First-principles data

| Compound | Symmetry | Method | Magnetic moment [μB/atom] |
|---|---|---|---|
| Sr2FeCrO6 | C2/m | r2SCAN+U | 0.40 |
| ZnBrCl | Cmc2_1 | HSE06+D3 | 0.00 |
| ilmenite CdTiO3 | R-3 | PBE | 0.00 |
| CsIF4 | I4/mcm | PBE | 0.00 |
| KOs2In6Sn3 | P6/mmm | r2SCAN | 0.00 |
| Mg2ZrBr6 | P3m1 | rev-vdW-DF2 | 0.00 |
| VO(OH) | Pmn21 | r2SCAN | 0.50 |
| Gd(OH)2Cl | P4mm | r2SCAN+rVV10 | 0.00 |